amorphous InGaZnO4 of low density (5.53 g/cm³), O atom (bonded to 1 In and 2 Ga; 2.82 Å from the defect) at interstitial H (charge +1; as a hydroxyl; nearest metals Ga at 2.3 Å, Zn at 2.6 Å, Zn at 2.7 Å, Ga at 2.9 Å and In at 3.1 Å) | r2SCAN meta-GGA (remark: not checked against measurements; a learned potential made the glass; without the cell's charged background, about 0.2 eV higher per unit of positive charge; with the core hole its sign may differ) | initial-state O 1s binding-energy shift (relative to its element's mean in the defect-free film) 0.24 eV | initial-state O 1s binding-energy shift (relative to the same atom without the defect) 0.24 eV
amorphous Si₃N₄ film surface with NH₂ and NH site densities of 4.3 and 4.3 nm⁻², respectively, H2 adsorbed on a full inhibitor layer of acetylacetone (enol) (bound by Hacac + NH2* → C5H7O2* + NH3; 3.4 per nm²), surface cell area 1.16 nm² | r2SCAN+rVV10 (remark: one patch of a glass that a learned potential made; the slab has a lower form) | shortest distance from the molecule's H to the surface's O 2.57 Å | net Bader charge of the adsorbed molecule 0.00 e
phosphosilicate glass with one P to eight Si (modelled as Si32P4O74), reaction P=O + NH3 → P(NH2)-OH of one molecule with one P=O bond, at one 1.46 Å bond picked as typical, with the attacked P bonded to O at 1.46, O at 1.55, O at 1.57 and O at 1.57 Å, and the double bond's O to 1 P, with the molecule beside it, before it reacts | r2SCAN+rVV10 (remark: the glass is a bond-switching model; other bonds change too) | distance from the attacked P to the double bond's O 1.47 Å | distance from the attacked P to the molecule's N 3.98 Å | distance from the molecule's N to the transferred H 1.02 Å | distance from the double bond's O to the transferred H 3.85 Å
vapor-phase ligand metathesis of HfF₄ with Si₂H₆ giving HfHF₃ and SiH₃SiH₂F | ωB97X-D3(BJ) | Hf-F distance (reacting bond in the first reactant) 1.90 Å | Hf-F Mayer bond order (reacting bond in the first reactant) 0.98 | Hirshfeld charge on the Hf in the first reactant 1.07 e | Si-H distance (reacting bond in the second reactant) 1.49 Å | Si-H Mayer bond order (reacting bond in the second reactant) 0.95 | Hirshfeld charge on the Si at the reaction site in the second reactant 0.2 e
In-Ga-Zn oxide (amorphous, 2:1:2 metal atomic ratio), O atom (neighbours Zn at 1.92 Å (which has 4 O), Zn at 1.94 Å (4 O), In at 2.01 Å (4 O); 3.12 Å from the defect) at an O vacancy (charge +2; the missing O was bonded to 3 In; nearest metals In at 2.5 Å, In at 2.5 Å, In at 2.5 Å, In at 3.3 Å and Zn at 3.4 Å), spectral broadening 1 eV, measured ZnO peak used as the energy calibration standard | LAK with a full core hole on r2SCAN geometries (remark: such values missed their lab check; a learned potential made the glass; includes a lasting rearrangement of the glass) | onset of the O K-edge absorption (where the cross-section reaches 0.25 Mb) 529.94 eV | centroid of the O K-edge absorption (over 528 to 548 eV) 538.16 eV | peak energy of the O K-edge absorption (1st of 3 peaks) 530.3 eV | peak energy of the O K-edge absorption (2nd of 3 peaks) 536.0 eV | peak energy of the O K-edge absorption (3rd of 3 peaks) 542.6 eV
aqueous C6H6NO2⁺, singlet, protonated at carboxyl O and ring N; ligand, in any protonation state: picolinate | ωB97M-V/SMD//B3LYP-D4 with 12 explicit outer waters | mean total intrinsic atomic orbital charge on the outer waters 0.20 e
(O₂)_i in amorphous In–Ga–Zn–O (In:Ga:Zn = 1:3:2), charge -2, as a peroxide ion, with O bonded to Zn at 1.99 Å, In at 2.25 Å, and O bonded to Ga at 1.89 Å, In at 2.26 Å | r2SCAN meta-GGA (remark: a learned potential made the glass) | O-O bond length 1.480 Å | highest harmonic wavenumber of the defect's atoms, with the host held 874 cm-1 | mean Bader charge of that O -0.70 e
vapor-phase ligand metathesis of MoOCl₃ with BH₃ giving MoH(O)Cl₂ and BH₂Cl | transition-state theory with Eckart tunneling on r2SCAN-D4//ωB97X-D3(BJ) (remark: not checked against measurements; in ωB97M-V at 300 °C it's limited by collisions, so only an upper bound; overstated, as the saddle lies below the reactants) | log10 of the rate constant in cm³ molecule⁻¹ s⁻¹ (100 °C, high-pressure limit) -9.2 | log10 of the rate constant in cm³ molecule⁻¹ s⁻¹ (200 °C, high-pressure limit) -9.2 | log10 of the rate constant in cm³ molecule⁻¹ s⁻¹ (300 °C, high-pressure limit) -9.2 | log10 of the rate constant in cm³ molecule⁻¹ s⁻¹ (400 °C, high-pressure limit) -9.3
Mo₂N (#141), interstitial gold | r2SCAN meta-GGA (remark: not checked against measurements; the host's order may not be its lowest; the perfect host can distort, which makes this less sure; a lower, rearranged form of the interstitial may be missing) | solution energy (against bulk Au) 5.64 eV
clean (100)-oriented TiN surface, reaction [C6H3N3]H* + RuO4 → [C6H3N3]ORuO2(OH)* at a full inhibitor layer of benzotriazole (bound by benzotriazole → C6H4N3* + ½ H2; 5.0 per nm²), less one molecule per cell,, 1.78 nm² slab cell, gas phase at 10 Pa | transition-state theory on optB88-vdW//r2SCAN+rVV10 (remark: not checked against measurements; the adsorbed precursor is ionized, so this holds only at about one per cell; with estimated vibrations) | log10 of the net rate per site in s⁻¹, ignoring competing reactions (150 °C) -3.8 | log10 of the net rate per site in s⁻¹, ignoring competing reactions (250 °C) -3.0 | log10 of the net rate per site in s⁻¹, ignoring competing reactions (350 °C) -2.7
clean Rh(111) surface, C atom (bonded to 3 H and O) of intact adsorbed MeOH, surface concentration Γ = 1.01 nm⁻² | r2SCAN ΔSCF on r2SCAN+rVV10 geometries | core-level C 1s binding energy (from the Fermi level, calibrated to one measured line) 286.17 eV
vacant O site in amorphous In–Ga–Zn oxide (In:Ga:Zn = 3:2:1), 174-atom supercell, sample 6, EF at the CBM, referenced to ½O₂ | DD-PBE0 (remark: a learned potential made the glass; not checked against measurements) | formation energy at the most stable site (charge +2) 2.63 eV | formation energy at the most stable site (charge 0) 2.60 eV
interstitial H in the near-interface region of the Al₂O₃/Al₀.₂₅Ga₀.₇₅N(0001) system, 5.0 Å into the amorphous Al2O3 from interface 1, the Ga face, (0001), of Al0.25Ga0.75N against Al2O3, bonded to 1 O at charge +1, bonded to 2 Al at charge -1, Fermi level at the VBM of Al0.25Ga0.75N, against H2 molecules | r2SCAN meta-GGA (remark: one site in one model; its depth differs with its charge; not checked against measurements) | formation energy (charge -1) 3.12 eV
gaseous ReO2F3, name: trifluorodioxorhenium | ωB97X-D3(BJ) | Hirshfeld charge on the Re atom 0.99 e | Hirshfeld charge on each O atom -0.21 e | least positive Hirshfeld charge on one F atom -0.20 e | most positive Hirshfeld charge on one F atom -0.19 e
single Mo atom on a freestanding 1L graphene sheet with no defects, adsorption site, 72-atom periodic sheet | r2SCAN+rVV10 | work function (on the atom's side) 4.17 eV
a free-standing (001) film of 6 cation layers cut from monoclinic (P21/c) Hf0.5Zr0.5O2, Hf and Zr in alternate planes, with 1 × (O added as a peroxide) on each face per 27 Å² cell | r2SCAN+rVV10 (remark: not checked against measurements; rough) | energy of a triplet state above the singlet 3.1 eV
the reaction CH3NC(CH3)O* → CH3C(O)NCH2* + H* on Ru(10-15) | RPBE//rev-vdW-DF2 (remark: not checked against measurements) | reaction energy (each species adsorbed separately) 0.10 eV
aluminum in place of an ruthenium atom in amorphous Ru₈₀P₂₀, average over sites | r2SCAN meta-GGA (remark: this method missed its lab check; a learned potential made the glass; sites were chosen for an easy hop of the host's atom) | activation energy of the vacancy hop relative to Ru's own (barrier difference less binding) -0.65 eV
barium-doped ZrO₂ in the polar Pca2_1 phase, Ba on 3.12% of cation sites with compensating V_O on 1.56% of O sites, (001) layer strained biaxially by -1%, random alloy modelled by a single Zr₃₁BaO₆₃ SQS, no domain walls, long axis as 1 and polarization direction as 3, fluorite taken as the nonpolar reference | DFT-LDA (remark: not checked against measurements) | elastic constant C11 407 GPa | elastic constant C22 356 GPa | elastic constant C33 363 GPa | elastic constant C23 126 GPa | elastic constant C13 132 GPa | elastic constant C12 173 GPa
initially bare Si0.5Ge0.5(100), with buckled dimers (p(2×2)), after adsorbing 3.3 HCl per nm², 1.23 nm² supercell | r2SCAN+rVV10 (remark: from a provisional projection; one random arrangement of the alloy) | mean ICOHP of the intact back bonds to Ge, Si before the modification (surface Ge bonded to 1 H of the added atoms) -4.74 eV | mean ICOHP of the intact back bonds to Ge, Si after the modification (surface Ge bonded to 1 H of the added atoms) -5.14 eV
breaking of the Si-N bond of the SiN_x model cluster Si(NHSiH₃)₂(OH)-NHSiH₃ by the HF/H₃O⁺ pair in water, associative route in 1 M pre-associated etchant with 3 extra explicit solvent waters, an alternative to the lowest-lying route located | r2SCAN-D4/SMD//B3LYP-D4 (remark: this method missed its lab check; ωB97M-V's Si-N barriers are far below those from measured etch rates) | Gibbs energy barrier at 25 °C (largest rise from the reactants or any minimum reached first) 35.1 kJ/mol
amorphous In-Zn-O with In:Zn = 1:1, In atom (bonded to 6 O; 3.81 Å from the defect) at interstitial H (charge -1; as H on metal; nearest metals In at 1.7 Å, In at 1.9 Å, In at 2.7 Å, In at 2.8 Å and In at 3.4 Å) | r2SCAN meta-GGA (remark: not checked against measurements; a learned potential made the glass; usually not the lowest form at this charge; without the cell's charged background, about 0.2 eV higher per unit of positive charge; with the core hole its sign may differ) | initial-state In 1s binding-energy shift (relative to its element's mean in the defect-free film) -0.24 eV | initial-state In 1s binding-energy shift (relative to the same atom without the defect) 0.02 eV
Si nitride Si-N scission by HF (Si(NHSiH₃)₂F-NHSiH₃ cluster, aqueous phase), associative pathway, 3 additional explicit waters, etchant concentration 1 mol/L | ωB97M-V/SMD//B3LYP-D4 (remark: this method missed its lab check) | electronic energy of the product complex relative to the separated reactants -103.2 kJ/mol
TiN(001)/monoclinic HfO₂(010)/TiN(001) capacitor with excess oxygen (7.5 atoms/nm²), F on O's site (1.6 Å into the monoclinic HfO2(010) from the electrode's outer plane; nearest its centre are F at 0.0 Å, Ti at 2.0 Å and Hf at 2.0 Å) in a stack | PBEsol on r2SCAN geometries (remark: atoms' shifts narrowly missed their lab check; one small model of the interface) | initial-state N 1s binding-energy shift caused by the defect (one atom 3.1 Å from the defect's centre) 0.10 eV | initial-state Ti 2p binding-energy shift caused by the defect (one atom 3.1 Å from the defect's centre) 0.02 eV | initial-state O 1s binding-energy shift caused by the defect (one atom 3.2 Å from the defect's centre) 0.02 eV | initial-state Hf 4f binding-energy shift caused by the defect (one atom 3.2 Å from the defect's centre) 0.01 eV